Crystal & Space group & System & Functional & Remark & Result \\
\hline
Ga4TaZn2 & I4/mmm & - & DFT-r2SCAN & - & shear elastic modulus 64.9 GPa; modulus of elasticity in tension 162 GPa; Poisson's ratio ν 0.25; volumetric mass density 8.38 g/cm3; bulk modulus of elasticity 107 GPa; universal anisotropic index 0.16 \\
BeH12N6Na4 & Fdd2 & - & DFT-r2SCAN & - & convex hull distance ΔE_hull 0.0 meV per atom; energy of cohesion 3.31 eV atom⁻¹; volumetric mass density 1.56 g/cm3 \\
HfMo4Zr & F-43m & - & DFT-r2SCAN & - & imaginary part of the interband dielectric function at 3 eV 23; imaginary part of the interband dielectric function at 5 eV 12 \\
Co2NiSc3 & P4/mmm & - & DFT-r2SCAN & - & 450 nm reflectance 46 %; 550 nm reflectance 41 %; 633 nm reflectance 43 %; 650 nm reflectance 44 % \\
Ag2F5 & P-1 & - & DFT-HSE06 & - & largest unsigned sphere-projected magnetic moment among silver sites 0.58 Bohr magnetons \\
HfZn5Zr6 & Immm & - & DFT-r2SCAN & - & hyperbolic bandwidth 0.00 eV; mean interband ε″ (800–2500 nm) 46 \\
Hf2N4NiY & Cmcm & - & DFT-r2SCAN & - & calculated energy band gap 0.00 eV \\
Ge2Li4N6Yb3 & C2/m & - & DFT-r2SCAN & - & spectral position of the reflectivity minimum 560 nm; reflectance at the dip 14 % \\
HfPd6Pt & P4/mmm & - & DFT-r2SCAN & - & worst-axis ρ_0λ 12.9 ×10⁻¹⁶ Ω m² \\
AgPuS3Tl & Cmcm & - & DFT-r2SCAN & - & calculated smallest direct gap 0.64 eV; calculated band gap with SOC 0.28 eV \\
Dy3Na3PaS8 & R-3m & - & DFT-r2SCAN & - & Pa–S nearest-neighbor distance 2.73 Å; Dy–S nearest-neighbor distance 2.75 Å; Na–S nearest-neighbor distance 2.93 Å \\
Bi2BrO4Yb & P4/mmm & - & DFT-r2SCAN & - & ⟨q_Bader⟩(Yb) 2.20 e; ⟨q_Bader⟩(Bi) 1.86 e; ⟨q_Bader⟩(O) -1.30 e; ⟨q_Bader⟩(Br) -0.72 e \\
Mg6Cd2Ga & P-62m & - & DFT-r2SCAN & - & 450 nm reflectance 83 %; 550 nm reflectance 82 %; 633 nm reflectance 81 %; 650 nm reflectance 81 % \\
AgF12Ta2 & P-1 & - & r2SCAN+rVV10 & - & EFG V_zz (Ag) -23.6 ×10²¹ V/m²; EFG asymmetry parameter η at the Ag site 0.09; EFG V_zz (Ta) -14.2 ×10²¹ V/m²; EFG asymmetry parameter η at the Ta site 0.38; size of the Ta NMR quadrupolar coupling C_Q 1087 MHz; highest NQR transition frequency for Ta 230 MHz \\
Ca2MoO6Ti & P21/c & - & r2SCAN+U & - & largest on-site spin moment (sphere-integrated) 1.06 Bohr magnetons; total energy of the lowest non-AM ordering minus that of the lowest AM ordering -20 meV per magnetic atom \\
B2Ca2InIr5 & P4/mbm & - & DFT-r2SCAN & - & average volume of calcium atoms by Bader partitioning 11.1 Å^3; average volume of iridium atoms by Bader partitioning 19.4 Å^3; average volume of indium atoms by Bader partitioning 15.0 Å^3; average volume of boron atoms by Bader partitioning 6.7 Å^3 \\
La2Pd6Al & R-3m & - & DFT-r2SCAN & - & worst-axis ρ_0λ 23.3 ×10⁻¹⁶ Ω m² \\
Ge3La2Zn2 & Cmcm & - & DFT-r2SCAN & - & 450 nm reflectance 51 %; 550 nm reflectance 53 %; 633 nm reflectance 52 %; 650 nm reflectance 52 % \\
S6SnY3 & Cmc21 & Sn-119 Mossbauer data & DFT-r2SCAN & - & chemical isomer shift of tin relative to SnO2 or CaSnO3 2.39 mm/s; QS(Sn) -0.48 mm/s; EFG V_zz (Sn) 5.36 ×10²¹ V/m²; EFG asymmetry parameter η at the Sn site 0.70 \\
Y2Cu4GaAl3 & P-4m2 & - & DFT-r2SCAN & - & average volume of yttrium atoms by Bader partitioning 16.0 Å^3; average volume of copper atoms by Bader partitioning 21.7 Å^3; average volume of gallium atoms by Bader partitioning 18.1 Å^3; average volume of aluminum atoms by Bader partitioning 11.1 Å^3 \\
Cu2F5 & C2/c & - & DFT-r2SCAN & - & m_e* at 5° from the (100) plane normal 0.69 m_0; effective electron mass in the b direction 5.4 m_0; electron effective mass m_e* at 5° from c 12 m_0 \\
Sr8AsN4 & C2/m & - & r2SCAN+rVV10 & - & Sr–N nearest-neighbor distance 2.50 Å; Sr–As nearest-neighbor distance 3.12 Å \\
Na2RuO3 & C2/c & - & DFT-r2SCAN & - & shear elastic modulus 63.5 GPa; modulus of elasticity in tension 159 GPa; Poisson's ratio ν 0.25; volumetric mass density 4.86 g/cm3; bulk modulus of elasticity 105 GPa; universal anisotropic index 0.36 \\
CoNaNp2O8 & Cmmm & - & DFT-r2SCAN & - & effective electron mass in the b direction 3.6 m_0; electron effective mass along the a axis 8.8 m_0 \\
Fe2Co5SiB2 & P4/mbm & - & DFT-r2SCAN & - & EFG V_zz (Fe) 2.98 ×10²¹ V/m²; EFG asymmetry parameter η at the Fe site 0.05; EFG V_zz (Si) 2.11 ×10²¹ V/m²; EFG asymmetry parameter η at the Si site 0.00; EFG V_zz (B) -0.32 ×10²¹ V/m²; EFG asymmetry parameter η at the B site 0.44 \\
Pd3Rb2S4 & Fddd & - & DFT-r2SCAN & - & average volume of rubidium atoms by Bader partitioning 28.4 Å^3; average volume of palladium atoms by Bader partitioning 19.4 Å^3; average volume of sulfur atoms by Bader partitioning 27.5 Å^3 \\
CuMoC2O4NH5 & P-1 & - & DFT-r2SCAN & - & ⟨q_Bader⟩(N) -1.10 e; ⟨q_Bader⟩(H) 0.14 e; ⟨q_Bader⟩(Cu) 1.22 e; ⟨q_Bader⟩(Mo) 2.70 e; ⟨q_Bader⟩(C) 0.30 e; ⟨q_Bader⟩(O) -1.04 e \\
AuBiCa2 & P4/mmm & - & r2SCAN+rVV10 & - & volume 26.6 A^3/atom \\
LaPt2TiZn & I-4m2 & - & DFT-r2SCAN & - & unscreened Drude ħω_p 3.32 eV; minimum Drude plasma frequency over polarization directions 2.25 eV; lowest volume plasmon energy E_p 11.74 eV; plasmonic quality factor −ε_1/ε_2 at 633 nm 0.04; solar-weighted absorptance of an optically thick sample 44 %; luminous transmittance T_lum for a 10 nm thin film 29 % \\
Pd7SbTe2 & I4/mmm & - & DFT-r2SCAN & metallic, and in good metals electrons carry most of the heat & ratio of bulk modulus to shear modulus 5.66; v_l 3.93 km s⁻¹; transverse sound velocity 1.48 km s⁻¹; average sound velocity 1.68 km s⁻¹; Debye characteristic temperature 190 K; minimum lattice contribution to the thermal conductivity 0.55 W/m-K \\
NPdTiZr2 & P4/mmm & - & DFT-r2SCAN & - & unscreened Drude ħω_p 4.00 eV; minimum Drude plasma frequency over polarization directions 3.95 eV; lowest volume plasmon energy E_p 13.36 eV; solar-weighted absorptance of an optically thick sample 46 %; luminous transmittance T_lum for a 10 nm thin film 27 %; hyperbolic bandwidth 0.00 eV \\
IrPd2Te2 & Ibam & - & DFT-r2SCAN & - & ⟨q_Bader⟩(Pd) -0.11 e; ⟨q_Bader⟩(Ir) -0.43 e; ⟨q_Bader⟩(Te) 0.32 e \\